tetragonal LiAlS2 (I-42d)
functional: HSE06
directionally averaged hole effective mass (harmonic mean): 0.709 m_e

monoclinic ScIn2Ga2N5 (Cm)
functional: optB86b-vdW
remark: doubtful
directionally averaged hole effective mass (harmonic mean): 0.495 m_e

tetragonal AgAl3As2Te2 (P-4m2)
functional: HSE06
directionally averaged hole effective mass (harmonic mean): 0.661 m_e

cubic MgCd3Te4 (P-43m)
functional: r2SCAN
directionally averaged hole effective mass (harmonic mean): 0.276 m_e
modulus of rigidity (Hill average): 13.96 GPa
VRH-averaged elastic modulus E: 37.49 GPa
elastic stiffness constant C11: 51.06 GPa
elastic stiffness constant C12: 34.24 GPa
elastic stiffness constant C44: 19.60 GPa

PbGeN6Br2 (Pm)
functional: PBEsol
remark: doubtful
directionally averaged hole effective mass (harmonic mean): 2.127 m_e

LuInI6 (C2), sheet, 2 layers
functional: HSE06+D3
remark: doubtful
directionally averaged hole effective mass (harmonic mean): 0.709 m_e

tetragonal KCaAs (P4/nmm)
functional: r2SCAN
remark: doubtful: two programs disagree under PBEsol
directionally averaged hole effective mass (harmonic mean): 2.447 m_e

Be2Zn2CdSSe4 (Imm2)
functional: PBEsol
directionally averaged hole effective mass (harmonic mean): 0.646 m_e
excess enthalpy over a mechanical mixture of Imm2 Be2Cd3SSe4 and Imm2 Be2Zn3SSe4: 6.270 meV per atom

Sn3SSe5 (P31m)
functional: r2SCAN+rVV10
directionally averaged hole effective mass (harmonic mean): 1.154 m_e

Cs2NH5 (Cm)
functional: PBEsol
directionally averaged hole effective mass (harmonic mean): 1.095 m_e
modulus of rigidity (Hill average): 3.91 GPa
VRH-averaged elastic modulus E: 10.33 GPa
Poisson's ratio from the Hill-averaged bulk and shear moduli: 0.323
polycrystalline P-wave velocity: 2.218 km/s
transverse sound velocity v_t of the polycrystalline aggregate: 1.135 km/s

monoclinic Sb2TaVO8 (Cm)
functional: PBEsol
directionally averaged hole effective mass (harmonic mean): 4.341 m_e

orthorhombic BiNO4 (Aem2)
functional: rVV10
directionally averaged hole effective mass (harmonic mean): 4.250 m_e
modulus of rigidity (Hill average): 20.01 GPa
VRH-averaged elastic modulus E: 51.18 GPa
Poisson's ratio from the Hill-averaged bulk and shear moduli: 0.279

SnSiO4 (Pc)
functional: LAK
remark: doubtful
directionally averaged hole effective mass (harmonic mean): 2.710 m_e

Zn5In2Te8 (I-4m2)
functional: r2SCAN
directionally averaged hole effective mass (harmonic mean): 0.299 m_e

monoclinic Sn4GeS5Se5 (Cm)
functional: r2SCAN+rVV10
remark: doubtful
directionally averaged hole effective mass (harmonic mean): 0.663 m_e

SrCaSO (I41md)
functional: vdW-DF-C09
directionally averaged hole effective mass (harmonic mean): 0.910 m_e

rhombohedral AlCl3 (R-3)
functional: rVV10
remark: doubtful
directionally averaged hole effective mass (harmonic mean): 2.006 m_e

KRb3Cl8F4 (I4/mmm)
functional: r2SCAN
remark: doubtful
directionally averaged hole effective mass (harmonic mean): 2.320 m_e

tetragonal CaMgAgGaSe4 (I-4)
functional: LDA
directionally averaged hole effective mass (harmonic mean): 1.830 m_e
excess enthalpy over a mechanical mixture of I-42m Mg2AgGaSe4 and I-42m Ca2AgGaSe4: 1.727 meV per atom

monoclinic SnH2F2 (P21), sheet, 1 layer
functional: LDA
directionally averaged hole effective mass (harmonic mean): 2.033 m_e

Cd4AtCl7 (P1)
functional: WC
remark: doubtful
directionally averaged hole effective mass (harmonic mean): 1.800 m_e

monoclinic Al3GaPAs3 (Cm)
functional: r2SCAN
directionally averaged hole effective mass (harmonic mean): 0.274 m_e

KLiNb2O6 (R3)
functional: mBEEF
remark: doubtful
directionally averaged hole effective mass (harmonic mean): 1.712 m_e

monoclinic Bi5SbS4Te5 (Cm)
functional: r2SCAN+D3(BJ)
remark: doubtful
directionally averaged hole effective mass (harmonic mean): 0.168 m_e